Computed values

Q: What does r2SCAN meta-GGA give for CdSiP₂ (cadmium silicon phosphide) [Pna2₁]?
A: The volume is 21.3 Å³/atom.

Q: What does r2SCAN meta-GGA give for Y₃ZrO₆ [R3̄]?
A: The bulk modulus is 153 GPa.

Q: What does r2SCAN meta-GGA give for Zn₂As₂O₇ (zinc pyroarsenate) [P2₁/c]?
A: The electronic permittivity by r2SCAN is 3.44.

Task: estimate the HSE06 hybrid DFT result for LaPaO₄ [I4₁/a].
Answer: formation energy -3.84 eV/atom

Task: estimate the HSE06 hybrid DFT result for K₂BeSiS₄ [P2/c].
Answer: computed band gap 4.35 eV

Q: What does r2SCAN meta-GGA give for interstitial H in HfMn [Pm-3m]?
A: The change of the cell's net moment with one H atom added is 4.53 μB and the net moment lost on adding one H atom is -4.53 μB.

Q: What does r2SCAN meta-GGA give for Hf₃Rh₄Si₄ [Immm]?
A: The bulk modulus is 206 GPa.

Task: estimate the G0W0 from r2SCAN (with r2SCAN's spin-orbit coupling added) result for GaAsO4 [Pnma].
Answer: computed least direct gap by G0W0 with spin-orbit coupling 5.69 eV and computed excess of the least direct gap over the band gap by G0W0 with spin-orbit coupling 0.15 eV

Q: What does r2SCAN meta-GGA give for NdY₂Ta₃O₁₂ [C2/c] (remark: without LO-TO splitting)?
A: The highest zone-center phonon is 820 cm-1.

Q: What does r2SCAN meta-GGA give for the (001) surface plane of CaYNi₄Si₄ [P4mm]?
A: The adsorption energy of H by r2SCAN is -0.32 eV, the adsorption energy of N by r2SCAN is -1.59 eV and the adsorption energy of H less that of N by r2SCAN is 1.27 eV.

Q: What does r2SCAN meta-GGA give for Si₃N₄ (silicon nitride) [C2/m]?
A: The computed band gap is 4.36 eV.
Experiment gives Si3N4 (amorphous) a band gap of 5.0 eV (298 K).

Task: estimate the r2SCAN+rVV10 result for MgInO(PO4) [Pnma].
Answer: density 4.33 g/cm³, energy above competing phases 29 meV/atom and cohesive energy 5.30 eV/atom